{"formula": "2H-WSe2", "case": "Re-vacancy pair (Re_W–V_Se), 2H polytype, at the measured lattice, charge -1, atom: Se with 1 Re at 2.47 Å and 2 W at 2.49 Å, 2.5 Å from the defect", "xc": "r²SCAN ΔSCF", "remark": "such values missed their lab check, which had only other elements", "core-level Se 3d binding-energy shift (relative to the perfect crystal) [eV]": -0.44, "initial-state part of the Se 3d shift (relative to the perfect crystal) [eV]": -0.45, "final-state (screening) part of the Se 3d shift (relative to the perfect crystal) [eV]": 0.01}
{"formula": "2H-MoS2", "sg": "P63/mmc", "case": "Se-Se pair (Se_S–Se_S), 2H polytype, at the measured lattice, charge 0, atom: Se with 3 Mo at 2.51 Å and 6 S at 3.19 Å, part of the defect", "xc": "PBEsol ΔSCF on r²SCAN geometries", "remark": "such values missed their lab check, which had only other elements", "core-level Se 3d binding-energy shift (relative to Se on S's site at charge 0) [eV]": -0.02}
{"formula": "zincblende ZnSe", "sg": "F-43m", "case": "Pb at the Zn position (Pb_Zn), charge 0, atom: Se with 3 Zn at 2.43 Å and 1 Pb at 2.85 Å, 2.9 Å from the defect", "xc": "HSE06 ΔSCF on r²SCAN geometries", "remark": "such values missed their lab check, which had only other elements", "core-level Se 3d binding-energy shift (relative to the perfect crystal) [eV]": -0.42}